DFT results

When CaAg2Ge2 in I4/mmm (+1% uniaxial strain along [110]) is calculated with DFT-LDA, the density of states within about 0.2 eV of the Fermi level is 0.299 states/eV per atom.

We ran WC on the lanthanum yttrium oxide La2YO3 in P-3m1, No. 164 (+2.4% biaxial (0001) strain at constant perpendicular cell length) and found that its density of states within about 0.2 eV of the Fermi level is 0.488 states/eV per atom.

When RhAg5 intermetallic in P4/mmm, No. 123 is calculated with hybrid DFT (HSE06), the density of states within about 0.2 eV of the Fermi level is 0.321 states/eV per atom, the spin polarisation near the Fermi level is -31.48 % and the largest spin moment on one atom is 1.326 μB.

When HfMoS3Te in P3m1, No. 156 (under an applied pressure of 2 GPa) is calculated with N12-SX, the density of states within about 0.2 eV of the Fermi level is 0.382 states/eV per atom.

We ran rVV10 on the tin telluride Sn2Te3 in P-3m1, No. 164 and found that its density of states within about 0.2 eV of the Fermi level is 0.465 states/eV per atom.

When Au2SnSTe2 in P3m1 is calculated with DFT (PBEsol), the density of states within about 0.2 eV of the Fermi level is 0.511 states/eV per atom.

When MoSi in P213 is calculated with PBEsol+SOC, the density of states within about 0.2 eV of the Fermi level is 0.673 states/eV per atom.

When ScHfMo4 intermetallic in F-43m, No. 216 (under an applied pressure of 10 GPa) is calculated with DFT-LDA, the density of states within about 0.2 eV of the Fermi level is 0.687 states/eV per atom.

We ran DFT (r2SCAN) on Y2CuAl intermetallic in P4/mmm, No. 123 and found that its density of states within about 0.2 eV of the Fermi level is 0.648 states/eV per atom, its mean Fermi velocity is 3.713 10⁵ m/s, its Drude plasma energy (mean over directions) is 3.826 eV, its Drude plasma energy (in the basal plane) is 3.674 eV, its Drude plasma energy (along c) is 4.114 eV and its resistivity times mean free path, ρλ (mean over directions) is 15.98 10⁻¹⁶ Ω m².

When the francium platinum fluoride FrPtF6 in R-3m, No. 166 (+2% equibiaxial strain in (0001)) is calculated with HSE03 (remark: doubtful: the cell isn't fully relaxed), the density of states within about 0.2 eV of the Fermi level is 0.701 states/eV per atom, the energy relative to the unstrained cell is 0.193 meV/atom and the mean in-plane stress, positive in tension is 0.357 GPa.

We ran MS-B86bl on the magnesium platinum silver antimonide MgPt4AgSb in P4/mmm, No. 123 and found that its density of states within about 0.2 eV of the Fermi level is 0.265 states/eV per atom.

When the tantalum titanium silicide TaTiSi4 in Cm, No. 8 is calculated with DFT (r2SCAN), the density of states within about 0.2 eV of the Fermi level is 0.403 states/eV per atom, the Drude plasma energy (mean over directions) is 4.045 eV and the resistivity times mean free path, ρλ (mean over directions) is 15.89 10⁻¹⁶ Ω m².

When diniobium nitride in P4_2/mnm, No. 136 is calculated with DFT-LDA, the density of states within about 0.2 eV of the Fermi level is 0.702 states/eV per atom.

When WNbCSi in Pmm2, No. 25 is calculated with MS0, the density of states within about 0.2 eV of the Fermi level is 0.419 states/eV per atom and the mean Fermi velocity is 4.104 10⁵ m/s.

When dititanium nitride in P-3m1, No. 164 is calculated with DFT (PBEsol), the density of states within about 0.2 eV of the Fermi level is 1.075 states/eV per atom and the mean Fermi velocity is 2.124 10⁵ m/s.

We ran revTPSS on ZrMoSe3Te in P3m1, No. 156 and found that its density of states within about 0.2 eV of the Fermi level is 0.338 states/eV per atom.

We ran DFT-LDA on CaTi2Ir2 intermetallic in I4/mmm, No. 139 (under an applied pressure of 5 GPa) and found that its density of states within about 0.2 eV of the Fermi level is 0.816 states/eV per atom.

When D019 Fe3Ga in P63/mmc (+0.8% biaxial strain in the (10-10) plane) is calculated with optB86b-vdW, the density of states within about 0.2 eV of the Fermi level is 0.772 states/eV per atom, the spin polarisation near the Fermi level is 6.31 % and the largest spin moment on one atom is 2.162 μB. Measurements on unstrained Fe3Ga (Fm-3m) find an ordered moment of 1.5 μB (for Fe, 298 K, site A).

We ran vdW-DF2 on LaCuSi3 in I4mm and found that its density of states within about 0.2 eV of the Fermi level is 0.390 states/eV per atom.

We ran DFT-LDA on the iridium nickel silicide IrNiSi4 in P4/mmm, No. 123 and found that its density of states within about 0.2 eV of the Fermi level is 0.196 states/eV per atom.

When Hf2Ni intermetallic in I4/mcm, No. 140 is calculated with SCAN+rVV10, the density of states within about 0.2 eV of the Fermi level is 0.876 states/eV per atom.

When the lanthanum copper germanide LaCuGe2 in R-3m, No. 166 is calculated with DFT (r2SCAN), the density of states within about 0.2 eV of the Fermi level is 0.261 states/eV per atom, the mean Fermi velocity is 4.558 10⁵ m/s, the resistivity times mean free path, ρλ (mean over directions) is 37.40 10⁻¹⁶ Ω m², the resistivity times mean free path, ρλ (in the basal plane) is 31.95 10⁻¹⁶ Ω m² and the resistivity times mean free path, ρλ (along c) is 56.77 10⁻¹⁶ Ω m².

When the hafnium niobium fluoride HfNbF6 in Fm-3m, No. 225 is calculated with mTASK (remark: doubtful: a missing or small moment may come from starting with too little spin, or none), the density of states within about 0.2 eV of the Fermi level is 1.454 states/eV per atom.

We ran r2SCAN+SOC on Nb5Ta intermetallic in C2/m, No. 12 and found that its density of states within about 0.2 eV of the Fermi level is 1.423 states/eV per atom.